formula & symmetry & system & method & remark & ionization energy [eV] \\
\hline
BaMg2B2O6 & P-1 & (001) facet, top layer MgO, then B, from the bulk band edges & hybrid DFT (HSE06) & - & 6.40 \\
rubidium platinum carbide (Rb2PtC2) & P-3m1 & (10-10) facet, top layer Rb, then PtC2, from the bulk band edges & hybrid DFT (HSE06) & The ionisation energy lies outside the usual range, so it may be wrong & 2.14 \\
aluminum vanadium oxide (Al4V2O9) & P-3c1 & (0001) facet, top layer Al, then 3 O and Al, from the bulk band edges & hybrid DFT (HSE06) & - & 5.61 \\
barium gallium antimonide (BaGa2Sb2) & Pnma & (011) facet, top layer Sb, then Ga, from the bulk band edges & r2SCAN+rVV10 & - & 3.77 \\
Cu2AgPSe4 & I-42m & (001) facet, top layer a half-occupied layer of Cu, then 2 Se, from the bulk band edges & hybrid DFT (HSE06) & - & 5.22 \\
sodium gallium chromium oxide (NaGaCr2O8) & C2/m & (110) facet, top layer a half-occupied layer of O, then Cr, a half-occupied layer of O and 2 O, from the bulk band edges & DFT (r2SCAN) & - & 9.56 \\
Au2Se3O10 & Cmc21 & (010) facet, top layer Au2Se2O4, then Se, from the bulk band edges & r2SCAN+rVV10 & - & 7.51 \\
sodium calcium gallium phosphide (Na3Ca3GaP4) & P63mc & (10-10) facet, top layer Ca, then 2 Na, from the bulk band edges & DFT (r2SCAN) & - & 2.48 \\
MgV2O10P2 & P21/c & (011) facet, top layer O, then a half-occupied layer of Mg and VO, from the bulk band edges & r2SCAN+U & - & 6.77 \\
SrGe7P12 & R-3 & (11-20) facet, top layer P, then P and SrGe, from the bulk band edges & DFT (r2SCAN) & - & 5.08 \\
Zn4P6S18 & C2/m & (111) facet, top layer a half-occupied layer of S, then S (out of ZnS), Zn (out of ZnS), PS, a half-occupied layer of S and S, from the bulk band edges & r2SCAN+rVV10 & - & 6.07 \\
lanthanum rhodium oxide (La3RhO6) & R-3 & (14-50) facet, top layer LaO2, then LaRhO2, from the bulk band edges & hybrid DFT (HSE06) & - & 4.49 \\
cesium dinitramide (CsN3O4) & Pca21 & (110) facet, top layer NO, then O, a half-occupied layer of N4O2 and Cs, from the bulk band edges & DFT (r2SCAN) & - & 7.51 \\
magnesium chromium oxide (MgCr3O9) & Cc & (11-2) facet, top layer O, then O, a half-occupied layer of O and CrO, from the bulk band edges & r2SCAN+U & - & 7.34 \\
calcium silver antimonide (CaAgSb) & P63mc & (10-10) facet, top layer AgSb, then 2 Ca, from the bulk band edges & r2SCAN+rVV10 & - & 4.16 \\
yttrium molybdenum oxide (Y2MoO6) & P42/mnm & (110) facet, top layer O, then 2 O, from the bulk band edges & DFT (r2SCAN) & - & 6.86 \\
Ca3Al2As4 & C2/c & (10-1) surface, ending in Al over CaAs, from the bulk band edges & DFT (r2SCAN) & - & 4.01 \\
Ba4PtTi2O10 & Cmce & (100) surface, ending in half a plane of O over 2 O and Ba4PtTi2O4, from the bulk band edges & hybrid DFT (HSE06) & - & 5.98 \\
MgTiN2 & I41/amd & (100) surface, ending in MgTiN2 over MgTiN2, from the bulk band edges & DFT (r2SCAN) & - & 4.09 \\
calcium scandate (CaSc2O4) & Pnma & (100) facet, top layer Ca, then O, from the bulk band edges & hybrid DFT (HSE06) & - & 5.44 \\
magnesium titanium nitride (Mg4TiN4) & P-1 & (-221) facet, top layer Mg4TiN4, then Mg4TiN4, from the bulk band edges & DFT (r2SCAN) & - & 4.21 \\
copper(II) hexafluoroantimonate (CuSb2F12) & P-1 & (100) facet, top layer F, then F, from the bulk band edges & hybrid DFT (HSE06) & - & 11.41 \\
ordered Cd0.25Zn0.75Se & P-43m & (100) facet, top layer a half-occupied layer of Zn, then 2 Se, from the bulk band edges & hybrid DFT (HSE06) & - & 5.99 \\
Al2ZnSe3S & P1 & (001) facet, top layer a half-occupied layer of Al, then 2 Se, from the bulk band edges & hybrid DFT (HSE06) & - & 6.93 \\